Simulation summary

tetragonal Al2 Co1 Mn1 in P4/mmm, #123; PBEsol; unit-cell parameter a 2.795 Å; c-axis length 6.104 Å; crystal density 5.845 g/cm^3; mean nearest-neighbour (NN) spacing 2.468 Å; minimum distance between any two atoms 2.438 Å
alpha-manganese sulfate, nitrogen substituting for oxygen (3-fold site), 4.17% N; PBEsol; unit-cell parameter a 5.278 Å; cell length b 8.017 Å; c-axis length 6.701 Å; d_avg (doped site to nearest atom) 1.553 Å; change in cell volume per atom -1.883 %